DFT results

- TaWS2Se2 [#156], niobium replacing tantalum (Nb_Ta) (next to 3 S and 3 Se), 1 in 6: PBE+D3(BJ) ΔE_sub -0.09 eV
- Cu3HgC [R-3m], Pb substituting for Hg, 1 in 7: PET-OMAD-S (machine-learned potential) ΔE_sub 0.49 eV
- SrCuOS [#6], selenium replacing sulfur (Se_S) (next to 1 Cu), 1 in 8: LDA ΔE_sub 0.48 eV
- ZrPtS2Se2 [P3m1], V substituting for Zr, 1 in 4: PET-OMat-S (machine-learned potential) (remark: doubtful: it includes the strain energy of another functional's geometry) ΔE_sub 2.46 eV
- TaNbC2 [#166], vanadium replacing niobium, 1 in 7: r2SCAN ΔE_sub 0.46 eV
- cementite-type Pd3P, sulfur replacing phosphorus (S_P), 1 in 8: PBEsol ΔE_sub 1.32 eV
- InAlO3 [R3c], Sn substituting for Al, 1 in 8: PBEsol ΔE_sub 5.17 eV
- 1T-TiSe2, tin replacing titanium (Sn_Ti), 1 in 9: optB88-vdW (remark: doubtful: it includes the strain energy of another functional's geometry) ΔE_sub 3.19 eV
- Sn2Si3C4Ge [#8], phosphorus replacing carbon (P_C) (site 3 of 4), 1 in 12: PBEsol ΔE_sub -0.61 eV
- Hf3Se5S, arsenic replacing sulfur (As_S) in a sheet, 1 in 4: optB88-vdW ΔE_sub 2.72 eV
- Ga4Al2P3As3 [#156], germanium replacing phosphorus (Ge_P) (site 3 of 3), 1 in 9: PET-OMat-S (machine-learned potential) ΔE_sub 1.47 eV
- NaCrO2 [C2/m], Sr substituting for Na, 1 in 8: PBE ΔE_sub 0.68 eV
- Pt5Ga3 [#65], silicon replacing gallium (Si_Ga) (next to 2 Ga and 10 Pt), 1 in 12: MACE-MPA-0 (machine-learned potential) ΔE_sub 0.28 eV
- In3AsSb2 [#8], silicon replacing antimony (Si_Sb), under +2.25% of biaxial strain in the (001) plane, 1 in 10: SevenNet-0 (machine-learned potential) ΔE_sub 0.82 eV
- Y2AsBr3 [#123], tin replacing arsenic (Sn_As), 1 in 4: PET-MAD-S 1.6 (machine-learned potential) ΔE_sub 1.75 eV
- InAl2As3 [C222], P substituting for As (next to 3 Al and 1 In), 1 in 12: WC (remark: doubtful: it includes the strain energy of another functional's geometry) ΔE_sub -0.17 eV